HSE06+D3 gives an atomically thin sheet of NbPo$_{2}$H (#160) (2 layers) an IP of 4.53 eV.
DFT (r2SCAN) predicts that the (11-20) surface plane of MgAcReO$_{6}$ (#149) (5.2 Å film) has an IP of 6.43 eV.
HSEsol predicts that the (100) surface plane of GaAlSb$_{2}$ (#29) (15.0 Å film) has an IP of 4.86 eV.
PBEsol+D3(BJ) gives an atomically thin sheet of SbSeCl (#166) (2 layers) an IP of 5.79 eV.
r2SCAN+D3(BJ)-ATM gives the (100) surface plane of SnGe (#4) (12.6 Å film, hydrogen-capped) an IP of 4.93 eV.
r2SCAN+D3(BJ) predicts that an atomically thin sheet of ZrS$_{3}$ (#11) (1 layer) has an IP of 6.28 eV.
DFT (PBEsol) gives Te-site S in a sheet of WTe$_{2}$ (1 in 24) (remark: doubtful) an IP of 4.80 eV.
hybrid DFT (HSE06) predicts that the (100) surface plane of Zn$_{2}$SiO$_{4}$ (#121) (9.4 Å film) has an IP of 8.90 eV.
HISS predicts that the (001) surface plane of NiTi$_{2}$O$_{5}$ (#63) (14.8 Å film) has an IP of 6.98 eV.
vdW-DF-cx gives the (100) surface plane of MgGa$_{2}$GeN$_{4}$ (#121) (11.4 Å film) an IP of 6.00 eV.
DFT (r2SCAN) predicts that the (001) surface plane of cryolite-type Na$_{3}$ScF$_{6}$ (4.1 Å film) has an IP of 7.56 eV.
optPBE-vdW predicts that the (11-20) surface of KZnSb (P-6m2) (6.7 Å film) has an IP of 3.91 eV.
DFT (PBEsol) predicts that the (010) surface plane of Mg$_{2}$CdHgSe$_{4}$ (#8) (8.6 Å film) has an IP of 5.94 eV.
hybrid DFT (HSE06) predicts that the (010) surface plane of TiVO$_{4}$ (#26) (8.7 Å film) has an IP of 7.09 eV.
DFT-LDA predicts that the (110) surface of LiAlO2 (I41/amd) (5.5 Å film) has an IP of 6.25 eV.
hybrid DFT (HSE06) predicts that the (001) surface of ZnTa2O6 (P42/mnm) (18.3 Å film) has an IP of 8.18 eV.
HSEsol+SOC predicts that the (010) surface plane of LaNbO$_{4}$ (#13) (17.0 Å film) has an IP of 7.88 eV.
r2SCAN+D3(BJ) predicts that an atomically thin sheet of In$_{3}$GaSe$_{2}$S$_{2}$ (#6) (2 layers) (remark: doubtful) has an IP of 6.22 eV.
hybrid DFT (HSE06) predicts that the (11-20) surface of InAl4P3Sb2 (R3m) (8.2 Å film) has an IP of 5.52 eV.
DFT (r2SCAN) predicts that the (11-20) surface of RbLiSnF6 (P312) (8.1 Å film) has an IP of 7.10 eV.
hybrid DFT (HSE06) predicts that an atomically thin sheet of Mn$_{2}$Ga$_{2}$Se$_{5}$ (#164) (2 layers) (remark: not the ground state) has an IP of 4.53 eV.
HSE06@PBE gives a sheet of BiSbSTe2 (Cm) (2 layers) (remark: doubtful) an IP of 4.67 eV.
rev-vdW-DF2 gives an atomically thin sheet of ZrSe$_{3}$ (#11) (2 layers) an IP of 5.40 eV.
HSE06@PBE gives the (001) surface plane of SnO$_{2}$ (#227) (6.7 Å film) an IP of 7.54 eV. In experiments on SnO2 (P42/mnm), the ionisation energy is 8.6 eV.
HSEsol gives a neutral Se-on-S antisite (site 2 of 2) in a sheet of Sb2SSeTe (20-atom cell) an IP of 5.38 eV.
hybrid DFT (HSE06) gives the (010) surface plane of CsAsH (#12) (5.6 Å film) an IP of 2.00 eV.
vdW-DF3-opt2 gives a sheet of SrTl2O2 (R-3m) (3 layers) an IP of 5.16 eV.
DFT-LDA gives a neutral vacancy on the F sublattice (site 1 of 6) in a sheet of CaSb$_{2}$F$_{12}$ (30-atom cell) (remark: doubtful) an IP of 8.36 eV.
DFT (r2SCAN) gives the (110) surface of AuSbTe (C2/c) (8.4 Å film) an IP of 5.02 eV.
optB86b-vdW predicts that the (001) surface plane of YS$_{2}$ (#14) (7.7 Å film) has an IP of 6.36 eV.
r2SCAN+D3(BJ) gives an atomically thin sheet of Sn$_{2}$GeS$_{2}$Se$_{4}$ (#12) (2 layers) an IP of 6.23 eV.
DFT (r2SCAN) predicts that the (001) surface plane of CuZrF$_{6}$ (#12) (4.1 Å film) has an IP of 9.68 eV.